Computed values

We ran GGA-PBEsol on the (100) surface of Cd4AsSe2I (I-42m) (9.3 Å film) and found that its ionization potential (IP) is 5.12 eV.
When the YAgS2(100) surface (C2, no. 5) (d_slab = 10.0 Å) is calculated with HISS, the ionization potential (IP) is 7.05 eV.